Calculations on the reaction MoI4* → MoI3* + I* on Mo/N-terminated β-Mo2N(001) with harmonic transition-state theory on r²SCAN+rVV10//rev-vdW-DF2 (remark: the same calculation in rev-vdW-DF2 missed its lab check on barriers; the program warned about an electronic state; it probably has a faster way to split; no saddle, as the path falls straight to the products; a reactant or product has no intact minimum; further bonds break past the saddle) yield a log10 kb (s⁻¹ per site, unit coverages) at 300 °C of 10.5.
With r2SCAN meta-GGA, we obtain for F_i-Hf_Si in alpha-quartz silica in P3221, trigonal (μ_tot(q = +1) = 0 μB, μ_tot(q = 0) = 1 μB, q = +1 in a metastable atomic configuration) (remark: the same atoms are lower as another defect; one charge would lose its carrier to a band; such energies were too low in their lab check) a vertical photoluminescence energy for electron capture at charge +1 of 3.74 eV and a vertical hole photoionization energy of the defect in charge state +1 of 2.87 eV.
Calculations on cleavage through a sheet of Bi on Mo sites in the (100) plane of Mo in Im-3m (2.52 Bi per nm² or 1 per 4 primitive cells of the plane, neutral cell, cut between atomic planes 1.58 Å apart) with RPBE on rescaled r²SCAN geometries (remark: not checked against measurements; may be of another magnetic state) yield an energy per unit cross-sectional area to cleave into two relaxed surfaces of 4.23 J/m2.
With RPBE//r²SCAN+rVV10, we obtain for the removal of one surface atom as Zr(g) on ZrN(100) from a bare start, with 7.2 N per nm² substituted, each by 2 O (surface unit cell of 0.84 nm²) (remark: not checked against measurements; a rebuilt layer, which a real surface needn't reach; an upper bound) a removal energy at the easiest site found, with any ligands taken from the surface of 6.82 eV.
Calculations on the Te knock-on in antimony(III) telluride (Sb2Te3) (tetradymite, 140-atom cell, T = 0 K, lattice relaxed with r2SCAN+rVV10, knock-on atom with 3 Sb neighbours, launched along [0.09 0.91 -1 0.08], 16° from pointing straight at a bonded neighbour, 0.8 Å miss distance from the Sb atom 2.9 Å ahead, one MD trajectory, recoil energy 17.2 eV) with r²SCAN molecular dynamics yield a displacement of the primary knock-on atom from its lattice site at 880.59 fs of 0.60 angstrom.
Calculations on one Cl atom on suspended monolayer hexagonal BN with a tetravacancy of one B and its three bonded neighbours (at the saddle point for passage through the sheet) with rev-vdW-DF2 on r²SCAN+rVV10 geometries (remark: bonds of the sheet break open) yield a total magnetic moment μ_tot (spin contribution) of 1 Bohr magnetons.
With CCSD(T)//ωB97X-D3(BJ), we obtain for the gas-phase dissociative ionization e⁻ + CuCp(NH3) → Cu(NH3)⁺ + Cp + 2 e⁻ (remark: not checked against measurements) a thermochemical reaction threshold ΔE(0 K) of 9.36 eV.
With HSE06 on r²SCAN geometries, we obtain for an In atom (neighbours O at 2.06, 2.12, 2.14, 2.21 and 2.29 Å; nearest metal In at 3.12 Å; 2.2 Å from the defect) at an O vacancy (charge +2; the missing O was bonded to 2 In and 1 Ga; nearest metals In at 2.2 Å, In at 2.3 Å, Ga at 2.8 Å, Ga at 3.3 Å and Ga at 3.5 Å) in amorphous InGaO_x (In/Ga = 1/2) (remark: such values missed their lab check, which had only other elements; a learned potential made the glass; includes a lasting rearrangement of the glass) a ¹¹⁵In quadrupolar coupling constant C_Q of 173 MHz and a quadrupole asymmetry parameter η of 0.37.